r2SCAN + dilute-defect thermodynamics predicts that Al3Ta (space group I4/mmm) (0.2 at.% excess Al, D022 structure) (remark: this method missed its lab check on diffusion in compounds; a lower path may exist) has an effective activation energy at 300 °C of diffusion by the Ta vacancy, formation plus migration (in the basal plane) of 4.50 eV and an effective activation energy at 300 °C of diffusion by the divacancy, formation plus migration (in the basal plane) of 4.56 eV.
PBEsol + dilute-defect thermodynamics gives tetragonal Ta2Si (space group I4/mcm) (0.2 at.% excess Si) (remark: the same calculation in r2SCAN missed its lab check on diffusion in compounds) an effective activation energy at 300 °C of diffusion by the Ta vacancy, formation plus migration (in the basal plane) of 4.95 eV, an effective activation energy at 300 °C of diffusion by the divacancy, formation plus migration (in the basal plane) of 7.35 eV and an effective activation energy at 300 °C of diffusion by the Ta interstitial, formation plus migration (in the basal plane) of 9.31 eV.